DFT results

vdW-DF gives Hf7CN6 [R-3m] (+2% biaxial strain in the (0001) plane, other dimensions held) a DOS near EF (about ±0.4 eV) of 0.297 states/eV per atom.
DFT-PBEsol predicts that TiTa7Al2C6 [P3m1] (-1.5% equibiaxial strain in (0001), other strain components zero) has a DOS near EF (about ±0.4 eV) of 0.244 states/eV per atom, a strain energy of 11.50 meV/atom and an average in-plane normal stress (+ tensile, − compressive) of -9.808 GPa.